First-principles data

| Formula | Symmetry | Case | Theory | Remark | Result |
|---|---|---|---|---|---|
| monoclinic NaHSeO₄ | No. 14 | - | PBE0@PBE | - | theoretical direct gap E_g,dir 6.598 eV |
| hexagonal SnGaFe₆ | No. 187 | ferromagnetic configuration | DFT-PBE | doubtful: it includes the strain energy of another functional's geometry | formation enthalpy 0.0 eV atom⁻¹ |
| orthorhombic NiPt₂Co | No. 65 | - | EAM (force field) | - | bulk elastic modulus 224 GPa |
| rhombohedral AlAuOSe | No. 160 | - | PBE+D3 | doubtful: it includes the strain energy of another functional's geometry | formation enthalpy -1.1 eV atom⁻¹ |
| HfTiMo2Si4 | Pm | - | PET-OMat-S (machine-learned potential) | - | Voigt–Reuss–Hill shear modulus 90.86 GPa; modulus of elasticity (Hill average) 231.6 GPa |
| tetragonal RuBaO₂Se | No. 123 | at 15 gigapascals | DFT-PBE | - | V/N 16 Å3/atom |
| monoclinic ZrHf₂CN₂ | No. 5 | ordered C2 structure | PW91 | doubtful: it includes the strain energy of another functional's geometry | formation enthalpy -1.6 eV atom⁻¹ |
| hexagonal WNbSe₄ | No. 187 | -2.4% (0001) biaxial strain | GFN1-xTB (tight binding) | without LO-TO splitting | highest-frequency Γ mode without LO–TO splitting 305 cm^-1 |